formula; symmetry; system; functional; result
ScCu5; F-43m; Lu substituting for Sc, 1 in 4; DFT-PBEsol; substitution energy -0.1 eV
K1 S1 Tl1; Pnma; -; TASK; "hole mass (harmonic mean over directions) 2.090 m_e; median energy of the optical transitions 5.964 eV"